Simulation summary

Formula; Space group; System; Theory; Remark; Energy of formation [eV]
barium silicide; P6/mmm; neutral Ba self-interstitial, 36-atom host supercell, Ba-rich regime; r2SCAN+SOC; doubtful: it includes the strain energy of another functional's geometry; 3.2
ordered GaP₀.₅As₀.₅; Pmc2₁; neutral vacancy on the P sublattice (site 1 of 2), pure-element reservoirs, 32-atom supercell; PBEsol; -; 3.1
CoAl₆Ge₂; P31m; neutral vacancy on the Ge sublattice, pure-element reservoirs, 27-atom supercell; vdW-DF2; doubtful: it includes the strain energy of another functional's geometry; 0.2
Y₂Pd₆B; Fm3̄m; neutral vacancy on the B sublattice, pure-element reservoirs, 36-atom supercell; PBEsol; -; -0.5
Co₄B₆O₁₃; I4̄3m; neutral Cu at an interstitial site, pure-element reservoirs, 46-atom supercell; HSE06; "not the ground state; doubtful: it includes the strain energy of another functional's geometry"; 3.1
Ca₃Ni₂Ga₃; P1̄; neutral Ga-on-Ni antisite, pure-element reservoirs, 32-atom supercell; HSE06; doubtful: it includes the strain energy of another functional's geometry; 0.2
In₄GaBAs₆; P1; neutral vacancy on the In sublattice (site 3 of 4), pure-element reservoirs, 36-atom supercell; PBEsol; -; 2.4
Rb2PdCl3I; Amm2; neutral Cl vacancy (site 1 of 2), 28-atom cell, from the pure elements; r2SCAN; -; 2.6
ordered Sn₀.₃₇₅Ge₀.₅₆₂₅Si₀.₀₆₂₅; Cm; neutral vacancy on the Ge sublattice (site 9 of 9), pure-element reservoirs, 32-atom supercell; LDA; doubtful: a label or description may not fit the structure that was computed; 1.7
ordered GaTe₀.₂₅Se₀.₇₅; P2₁/m; neutral vacancy on the Ga sublattice (site 1 of 4), pure-element reservoirs, 32-atom supercell; r2SCAN+rVV10; doubtful: it includes the strain energy of another functional's geometry; 2.6
LaYO3; P-6m2; neutral Y vacancy, 45-atom cell, from the pure elements; HSE06; doubtful: it includes the strain energy of another functional's geometry; 14.2
Eu₃B₂O₆; R3̄c; neutral vacancy on the Eu sublattice, pure-element reservoirs, 44-atom supercell; PBEsol; -; 0.8
ScPt₂Zn₂Ga₂; R3̄m; neutral Sc-on-Ga antisite, pure-element reservoirs, 28-atom supercell; HSE06; doubtful: it includes the strain energy of another functional's geometry; -0.9
anti-ReO3-type trisodium nitride; -; neutral vacancy on the Na sublattice, 32-atom host supercell, N-rich regime; MS0; doubtful: the cell isn't fully relaxed; 2.1
Na₂CdGeO₄; I4̄; neutral Ge-on-Na antisite (site 1 of 2), pure-element reservoirs, 40-atom supercell; HSE06; doubtful: it includes the strain energy of another functional's geometry; 4.3
Nb₃Rh₇; P1̄; neutral Nb-on-Rh antisite (site 1 of 4), 30-atom host supercell, Nb-rich regime; r2SCAN; -; 0.3
Mg3HgS4; Cmmm; neutral Hg-on-S antisite (next to 2 Hg and 4 Mg), 32-atom cell, from the pure elements; PBEsol; -; 2.9
Zr₂ZnSi; Amm2; neutral vacancy on the Zr sublattice (next to 4 Si and 3 Zn), pure-element reservoirs, 28-atom supercell; SevenNet-l3i5 (machine-learned potential); -; 3.7
NaFe₂BiO₆; R3; neutral vacancy on the Bi sublattice, pure-element reservoirs, 40-atom supercell; r2SCAN+rVV10; doubtful: it includes the strain energy of another functional's geometry; 5.4
La9Ru4In5; I4/mmm; neutral In vacancy (8-fold site), 36-atom cell, from the pure elements; r2SCAN; -; 2.3
Ti6CoSb2; P-62m; neutral Sb vacancy, 27-atom cell, from the pure elements; PET-MAD-S 1.6 (machine-learned potential); -; 3.6
Hf₂CSb; P6₃/mmc; neutral vacancy on the C sublattice, pure-element reservoirs, 32-atom supercell; r2SCAN; -; 3.3
ordered Ga₀.₈₇₅Al₀.₁₂₅P; R3m; neutral vacancy on the Ga sublattice (site 4 of 7), pure-element reservoirs, 48-atom supercell; r2SCAN; -; 4.9
TiRh₄Al₅; P4/mmm; neutral vacancy on the Al sublattice (site 2 of 3), pure-element reservoirs, 40-atom supercell; r2SCAN; -; 2.7
NaPSe₃; P1̄; neutral vacancy on the Na sublattice, pure-element reservoirs, 30-atom supercell; HSE06; doubtful: it includes the strain energy of another functional's geometry; 3.4
ordered NbAs₀.₁₂₅P₀.₈₇₅; P1; neutral vacancy on the Nb sublattice (site 1 of 5), pure-element reservoirs, 32-atom supercell; PBEsol; -; 4.6
MgCu₆Al; P6̄m2; neutral vacancy on the Cu sublattice (site 2 of 2), pure-element reservoirs, 24-atom supercell; MACE-MPA-0 (machine-learned potential); -; 0.8
Hf2TaAlC3; R3m; neutral C-on-Al antisite, 28-atom cell, from the pure elements; PET-OMat-S (machine-learned potential); -; 3.3
Ga2B4As3Sb3; P3m1; neutral Sb vacancy (site 3 of 3), 36-atom cell, from the pure elements; PBEsol; doubtful; 1.8
HfNbRh₆; P4/mmm; neutral vacancy on the Rh sublattice (site 2 of 2), pure-element reservoirs, 32-atom supercell; PET-MAD-S 1.6 (machine-learned potential); -; 2.5
Ta₂Pt₉Al; P4/mmm; neutral C at an interstitial site, pure-element reservoirs, 24-atom supercell; PBEsol; -; 2.4
Ca8AuBi5; I-4; neutral Bi-on-Ca antisite (site 2 of 2), 28-atom cell, from the pure elements; SCAN+rVV10; doubtful: it includes the strain energy of another functional's geometry; 2.1